Computed values

beta-gallium(III) oxide [C2/m, monoclinic], Pd_{Ga}, charge 0, spin 1/2, on the Ga site with 6 O at a mean 2.00 Å, about C1 symmetry, nucleus: Ga with 6 O at 1.89 to 2.10 Å, 3.08 Å from the atom with the most spin | r²SCAN on HSE06 geometries (remark: the isotropic part lacks core polarization; in a test radical the isotropic part was over 25% off the all-electron value) | ⁶⁹Ga isotropic hyperfine coupling: -24.3 MHz | axial hyperfine coupling constant b of ⁶⁹Ga (with A∥ = a + 2b): 0.74 MHz
gallium nitride (GaN), Li_{Ga}–Si_{Ga} pair, charge +1, spin 1, about C1 symmetry, nucleus: Ga with 4 N at 1.92 to 1.98 Å, 1.94 Å from the atom with the most spin | HSE06 (remark: the isotropic part lacks core polarization) | ⁶⁹Ga isotropic hyperfine coupling: -52.8 MHz | axial hyperfine coupling constant b of ⁶⁹Ga (with A∥ = a + 2b): 0.58 MHz
gallium arsenide (GaAs), O_{As}–Te_{As} pair, charge +1, spin 1/2, about C1 symmetry, nucleus: Ga with 1 O at 1.97 Å, 2 As at 2.44 to 2.48 Å and 1 Te at 2.74 Å, 3.84 Å from the atom with the most spin | DD-PBE0 on HSE06 geometries (remark: this charge is never the stable one; the isotropic part lacks core polarization) | ⁶⁹Ga isotropic hyperfine coupling: 180 MHz | axial hyperfine coupling constant b of ⁶⁹Ga (with A∥ = a + 2b): 4.09 MHz
zinc-blende GaP [F-43m], N on P's site next to S on P's site, charge 0, spin 1/2, about Cs symmetry, nucleus: Ga with 1 N at 2.05 Å, 2 P at 2.43 to 2.44 Å and 1 S at 2.59 Å, with the most spin | PBEsol on HSE06 geometries (remark: this charge is never the stable one; the isotropic part lacks core polarization) | ⁶⁹Ga isotropic hyperfine coupling: 1606 MHz | axial hyperfine coupling constant b of ⁶⁹Ga (with A∥ = a + 2b): 12.8 MHz